Calculated properties

When C at the N position (next to 1 Hf and 5 Ti) in ordered Hf<sub>0.5</sub>Ti<sub>2.5</sub>N<sub>2</sub> (space group #2) (substituted fraction x = 1/12) is calculated with HSE06, the electronic DOS in a window of about ±0.4 eV centered on the Fermi energy is 0.358 states/eV per atom.
We ran HISS on a (010)-oriented surface of Pb<sub>2</sub>SnS<sub>3</sub> (space group #59) (18.6 Å slab) and found that its computed VBM–CBM gap is 1.79 eV.
We ran SG4 on the (010) surface of CoPS (space group P21/c) (10.7 Å film) and found that its CBM depth below vacuum is 4.78 eV.
When Li at the Ti position in ramsdellite titania (substituted fraction x = 1/8) is calculated with r2SCAN+rVV10, the substitution energy E<sub>sub</sub> is 10.15 eV.
When a neutral La vacancy (next to 3 N and 3 O) in La6CN2O3 (space group C2/m) (36-atom cell) is calculated with r2SCAN, the electronic DOS in a window of about ±0.4 eV centered on the Fermi energy is 0.195 states/eV per atom.
When Ag at the Ca position in CaCdC<sub>2</sub>O<sub>6</sub> (space group #148) (substituted fraction x = 1/4) is calculated with r2SCAN+rVV10, the computed maximum gap around the Fermi energy is 3.482 eV and the computed gap between the highest occupied and lowest unoccupied levels is 0.000 eV.
We ran TASK on Ti2IrGe2 (space group P4/mnc) and found that its electronic DOS in a window of about ±0.4 eV centered on the Fermi energy is 0.597 states/eV per atom.
We ran r2SCAN on the (11-20) surface of Ru2Rh2Co3 (space group R3m) (3.9 Å film) (remark: doubtful) and found that its net magnetization is 1.08 μB/atom.
When a (010)-oriented surface of ordered Sn<sub>0.5</sub>Ge<sub>0.25</sub>Si<sub>0.25</sub> (space group #6) (6.4-Å-thick slab passivated with hydrogen) is calculated with r2SCAN, the E<sub>vac</sub> − E<sub>VBM</sub> is 5.14 eV.
When a neutral Al-on-Rh antisite in La2Rh3Al (space group R-3m) (24-atom cell) is calculated with MS-B86bl, the electronic DOS in a window of about ±0.4 eV centered on the Fermi energy is 0.516 states/eV per atom.
We ran HSE06 on a neutral Ti monovacancy (site 1 of 2) in TaTi<sub>3</sub>C<sub>4</sub> (space group #65) (32 atoms/cell) and found that its electronic DOS in a window of about ±0.4 eV centered on the Fermi energy is 0.179 states/eV per atom.
We ran r2SCAN on C substituting for N (next to 1 Cr, 1 Ti and 4 W) in TiWCr2N2 (space group P4mm) (1 in 8) and found that its substitution energy E<sub>sub</sub> is 0.74 eV.
We ran HSE06 on Re substituting for Mg in NiAs-type MgTe (space group P63/mmc) (1 in 18) and found that its computed gap between the highest occupied and lowest unoccupied levels is 0.790 eV, its total magnetization of the cell is 1 Bohr magnetons and its highest spin magnetic moment among all atomic sites is 0.950 Bohr magnetons.
When ordered Na<sub>0.5</sub>Li<sub>2.5</sub>TeF (space group #139) is calculated with TASK (remark: doubtful), the hole conductivity effective mass (directional harmonic mean) is 0.414 m₀.
When a (110) thin film of Mg<sub>2</sub>Sc<sub>2</sub>MnS<sub>6</sub> (~10 Å thick, indexed on the ordered crystal's axes, outermost S replaced by Se) is calculated with PBEsol, the E<sub>vac</sub> − E<sub>VBM</sub> is 4.92 eV.
When a two-dimensional (2D) nanosheet of SnZnTe<sub>2</sub> (space group #186) (N = 2 layers) is calculated with r2SCAN+D3(BJ), the cleaving energy is 0.35 J m⁻².